## Ti8Si7Ge in C2/m, neutral H interstitial, 32-atom cell
GGA-PBE results
near-Fermi-level density of states (DOS, window half-width ≈ 0.4 eV): 0.570 states/eV per atom